* orthorhombic Ni2LaSr (Amm2, no. 38): r²SCAN occupation n_5d per La atom 2.5, centroid of the occupied La 5d PDOS (EF = 0) -1.99 eV, occupation n_4f per La atom 0.2, centroid of the occupied La 4f PDOS (EF = 0) -1.60 eV, occupation n_3d per Ni atom 9.0, centroid of the occupied Ni 3d PDOS (EF = 0) -1.70 eV
* monoclinic PtCeBr6 (C2/m, no. 12): r2SCAN+rVV10 occupation n_5d per Ce atom 2.0, occupation n_4f per Ce atom 1.0, Ce 4f-band center vs. VBM (occupied states) -1.33 eV, occupation n_5d per Pt atom 8.7, Pt 5d-band center vs. VBM (occupied states) -2.22 eV, occupation n_4p per Br atom 5.2
* triclinic C14H12N4O5 (P-1, no. 2): r2SCAN+rVV10 occupation n_2p per N atom 2.5, N 2p-band center vs. VBM (occupied states) -6.58 eV
* tetragonal SnY8Sb5 (I-4, no. 82): r2SCAN+rVV10 occupation n_5s per Sb atom 1.5, centroid of the occupied Sb 5s PDOS (EF = 0) -9.90 eV, occupation n_5p per Sb atom 3.8, centroid of the occupied Sb 5p PDOS (EF = 0) -3.12 eV